Compound	System	Theory	Remark	Distance from Si to its nearest bonded O neighbour [Å]	Longest Si–O bond [Å]	Bond length between surface Si and adsorbate O [Å]
am-SiO2 with a surface OH concentration of 4.1 per nm²	surface Si atom (bonded to 3 O, and to O of the adsorbate; 1.2 Å below the adsorbate-free surface's top heavy atom) beside reacted CO2 (inserted into a surface Si-O bond), adsorbate coverage of 0.69 per nm²	r2SCAN+rVV10	one small patch, and a learned potential made the glass; the surface is metastable, as it has a lower form; other products may be lower	1.58	1.62	1.68